Simulation summary

When rhombohedral NbNa₂NO₆ in R32 (pressurized to 5 GPa) is calculated with GGA-PBEsol, the volume per atom is 12.3 Å^3/atom.